First-principles data

The band of the scissor of AsH2 bonded to Si (one mode per cell) at the reacting site after the step AsH3(g) → AsH2* + H* (at an adatom and the nearest rest atom (bare Si and bare Si)) on clean Si(111)-(2×2) adatom surface (cell covering 1.5 square nanometres) was studied in rev-vdW-DF2 (remark: the product may have lower forms), where its harmonic frequency ω equals 942 cm-1.
A defect pair of Mg substituting for Ga and Li substituting for Ga (Mg$_{\mathrm{Ga}}$–Li$_{\mathrm{Ga}}$) in wurtzite GaN (charge -1, C1 but nearly Cs symmetry, local vibrational mode: the 2nd highest of 5, in a phonon gap) was studied in r2SCAN meta-GGA (remark: its lab check passed, but had no case like this; a nearby empty level may soften the modes too much), where its harmonic frequency ω equals 459 cm-1 and its ω$_{harm}$ (⁶Li substituted for ⁷Li at the defect Li) equals 469 cm-1.
Within r2SCAN+rVV10, the band of the bend of OH bonded to Ga (5 modes per cell) at the reacting site before the step O-H* + MoO2Cl2 → O-MoO2Cl* + HCl on saturated GaAs(110) with one Ga–OH bond per topmost Ga and one As–H bond per topmost As (cell covering 1.4 square nanometres) is found to have an intensity-weighted harmonic frequency ΣI_iω_i/ΣI_i of 854 cm-1 and a harmonic frequency with H replaced by D of 612 cm-1.
Within DFT (PBEsol), the band of the bend of OH bonded to Hf and Si (one mode per cell) at the reacting site before the step O-HfCl3* + MeOH → O-HfCl2(OMe)* + HCl (earlier: HfCl4 binds at O-H and loses Cl as HCl) on hydroxylated (101) face of α-cristobalite SiO$_2$ with 4.9 OH nm⁻² present as single silanols (cell covering 1.6 square nanometres) (remark: such values missed their lab check in r2SCAN+rVV10) is found to have a harmonic frequency ω of 1142 cm-1.
Within r2SCAN meta-GGA, a defect pair of interstitial H and Se substituting for S (H$_{\mathrm{i}}$–Se$_{\mathrm{S}}$) in molybdenite (MoS$_2$) (P6$_3$/mmc) (2H polytype, at the measured lattice, charge +1, C3v symmetry, local vibrational mode: the highest of 2, mainly a stretch of S-H) is found to have a harmonic frequency ω of 2459 cm-1, a wavenumber ν̃ in the harmonic approximation for ²H on the defect's H site of 1766 cm-1 and a harmonic vibrational wavenumber after ³²S → ³⁴S substitution of one S atom 1.36 Å from the H of the defect of 2457 cm-1.
Within r2SCAN meta-GGA, a vacancy of O next to interstitial H in wurtzite BeO (P63mc) (charge -1, Cs symmetry, local vibrational mode: the 3rd highest of 3) is found to have a harmonic frequency ω of 1497 cm-1 and a wavenumber ν̃ in the harmonic approximation for ²H on the defect's H site of 1113 cm-1.
Within rev-vdW-DF2, the band of the Hf-Cl stretch of Cl bonded to Hf and La (one mode per cell) at the reacting site after the step HfCl4 → HfCl3* + Cl* on bare (0001) surface of hexagonal La$_2$O$_3$ (cell covering 1.2 square nanometres) (remark: such values missed their lab check in r2SCAN+rVV10; other bonds also changed, which the equation doesn't show; the product may have lower forms) is found to have a harmonic frequency ω of 302 cm-1.
Within DFT (PBEsol), the band of the bend of CH bonded to two C and Ru (the 7th highest in wavenumber of 7 such; 6 modes per cell) at the reacting site after the step RuCp2 → Ru(C5H5)* + C5H5* on bare (0001)-oriented Ru (cell covering 1.0 square nanometres) (remark: such values missed their lab check in r2SCAN+rVV10; the product may have lower forms) is found to have an intensity-weighted harmonic frequency ΣI_iω_i/ΣI_i of 755 cm-1.
A defect pair of Ti substituting for Hf and S substituting for O (Ti$_{\mathrm{Hf}}$–S$_{\mathrm{O}}$) in monoclinic HfO$_2$ (charge +4, at a 3-fold site of O, C1 symmetry, local vibrational mode: the highest of 2, mainly a stretch of O-S) was studied in RPBE at r2SCAN's lattice (remark: its lab check passed, but had no case like this), where its harmonic frequency ω equals 905 cm-1.
The band of the Mo-C stretch of CH3 bonded to In and Mo (one mode per cell) at the reacting site after the step InMe3 → InMe2* + Me* on bare Mo(110) (1.1 nm² cell) was studied in rev-vdW-DF2 (remark: such values missed their lab check in r2SCAN+rVV10; the product may have lower forms), where its harmonic frequency ω equals 317 cm-1.
A defect pair of the O self-interstitial and Al substituting for Ga (O$_{\mathrm{i}}$–Al$_{\mathrm{Ga}}$) in InGaZnO$_4$ (P2/m) (Ga and Zn ordered in rows, charge -2, C1 symmetry, further mode above the host's phonon bands: the highest of 4, largest on an O with 2 Ga and 2 Zn as neighbours) was studied in r2SCAN meta-GGA (remark: the structure may be metastable in r2SCAN), where its harmonic frequency ω equals 777 cm-1.
The band of the bend of NH bonded to two Si (mixed with the antisymmetric Si-N stretch of NH bonded to two Si; the 2nd highest in wavenumber of 3 such; one mode per cell) at the reacting site after the step N-H* + B2H6 → N-B2H5* + H2 on β-Si$_3$N$_4$(0001) with 6.0 NH$_2$/nm² and 6.0 NH/nm² (cell covering 1.5 square nanometres) was studied in rev-vdW-DF2 (remark: such values missed their lab check in r2SCAN+rVV10; the product may have lower forms), where its harmonic frequency ω equals 1117 cm-1.
The band of the Al-O stretch of OH bonded to two Al and Hf (mixed with the Al-O stretch of OH bonded to two Al; one mode per cell) at the reacting site after the step O-H* + O-Hf(OH)3* → (O)2Hf(OH)2* + H2O (earlier: HfCl4 binds at O-H and loses Cl as HCl, then H2O replaces the grafted group's Cl with OH, releasing HCl (three times)) on hydroxylated α-Al2O3(0001), with 15.3 bridging OH per nm² (1.4 nm² cell) was studied in rev-vdW-DF2 (remark: such values missed their lab check in r2SCAN+rVV10; the product may have lower forms; less sure, as it couples to atoms that were held), where its harmonic frequency ω equals 643 cm-1.
Within r2SCAN meta-GGA, a defect pair of N substituting for O and Al substituting for Zr (N$_{\mathrm{O}}$–Al$_{\mathrm{Zr}}$) in ordered Hf$_{0.5}$Zr$_{0.5}$O$_2$ (Pc) (polar orthorhombic phase, Hf and Zr in alternate (001) planes, charge +3, at a 3-fold site of O, C1 symmetry, local vibrational mode: the highest of 2) (remark: its lab check passed, but had no case like this) is found to have a harmonic frequency ω of 1156 cm-1 and a harmonic wavenumber after ¹⁴N → ¹⁵N isotopic substitution at the defect N atom of 1134 cm-1.
A defect pair of the N self-interstitial and Sc substituting for Al (N$_{\mathrm{i}}$–Sc$_{\mathrm{Al}}$) in wurtzite AlN (charge -3, Cs symmetry, local vibrational mode: the 2nd highest of 3, mostly of atoms other than the defect's N) was studied in PBEsol at r2SCAN's lattice, where its harmonic mode frequency ω (72-site supercell, Brillouin zone sampled at one point) equals 1018 cm-1.
N substituting for O (N$_{\mathrm{O}}$) in MgO (Fm$\bar{3}$m) (charge +4, Cs symmetry, local vibrational mode: the highest of 4) was studied in RPBE at r2SCAN's lattice (remark: its lab check passed, but had no case like this), where its harmonic frequency ω equals 922 cm-1.
Within rev-vdW-DF2, the band of the C-H stretch of CH bonded to two C and Ru (the higher in wavenumber of 2 such; 8 modes per cell) at the reacting site after the step RuCp2 → C10H9Ru* + H* (RuCp2 dissociates at a C-H bond of a ring) on Ir(111) with fcc-site O at one-quarter-monolayer coverage in a (2×2) arrangement (cell covering 1.0 square nanometres) (remark: such values missed their lab check in r2SCAN+rVV10; the product may have lower forms) is found to have an intensity-weighted harmonic frequency ΣI_iω_i/ΣI_i of 3142 cm-1.
Within r2SCAN meta-GGA, a defect pair of interstitial H and O substituting for N (H$_{\mathrm{i}}$–O$_{\mathrm{N}}$) in h-BN (at the measured lattice, charge +1, Cs symmetry, local vibrational mode: the only one, mainly a stretch of B-H) is found to have a harmonic frequency ω of 1673 cm-1 and a harmonic mode frequency ω (96-site supercell, Brillouin zone sampled at one point) of 1652 cm-1.
Within r2SCAN meta-GGA, interstitial H in cubic Sc2O3 (Ia-3) (charge -1, C3 symmetry, local vibrational mode: the highest of 2, 2-fold degenerate) is found to have a harmonic frequency ω of 1249 cm-1, a harmonic mode frequency ω (80-site supercell, Brillouin zone sampled at one point) of 1275 cm-1 and a wavenumber ν̃ in the harmonic approximation for ²H on the defect's H site of 900 cm-1.
A defect pair of P substituting for Si and La substituting for Hf (P$_{\mathrm{Si}}$–La$_{\mathrm{Hf}}$) in zircon-type HfSiO$_4$ (charge 0, C2v symmetry, local vibrational mode: the only one) was studied in PBEsol at r2SCAN's lattice (remark: its lab check passed, but had no case like this; may lie within the host's longitudinal optical band), where its harmonic frequency ω equals 1117 cm-1.
Within RPBE, a defect pair of interstitial H and Mo substituting for W (H$_{\mathrm{i}}$–Mo$_{\mathrm{W}}$) in 2H-WS$_2$ (2H polytype, at the measured lattice, charge 0, Cs symmetry, local vibrational mode: the highest of 4, mainly a stretch of S-H) (remark: rough, as the stretch pulls hard on its neighbours) is found to have a harmonic frequency ω of 1900 cm-1.
Within rev-vdW-DF2, the band of the antisymmetric Hf-N stretch of N bonded to two C and Hf (mixed with the N-C stretch of CH2 bonded to C and N; one mode per cell) at the reacting site after the step Ge-H* + Hf(NEtMe)4 → Ge-Hf(NEtMe)3* + HNEtMe on Ge(100)-(2×1), with one H on each dimer atom (1.3 nm² cell) (remark: the product may have lower forms) is found to have a harmonic frequency ω of 503 cm-1.
The band of the bend of GeH bonded to Ge and two Si (the lower in wavenumber of 2 such; one mode per cell) at the reacting site after the step O-H* + MoO2Cl2 → O-MoO2Cl* + HCl on Si0.5Ge0.5(100), with OH on each dimer's Si and H on its Ge, on alternate sides of the row (1.2 nm² cell) was studied in r2SCAN+rVV10 (remark: one random arrangement of the alloy; the product may have lower forms), where its harmonic frequency ω equals 552 cm-1 and its harmonic frequency with H replaced by D equals 395 cm-1.
A defect pair of N substituting for O and Al substituting for Y (N$_{\mathrm{O}}$–Al$_{\mathrm{Y}}$) in bixbyite Y$_2$O$_3$ (charge +3, C1 symmetry, local vibrational mode: the 3rd highest of 6) was studied in HSE06 at r2SCAN's lattice (remark: its lab check passed, but had no case like this), where its harmonic frequency ω equals 713 cm-1.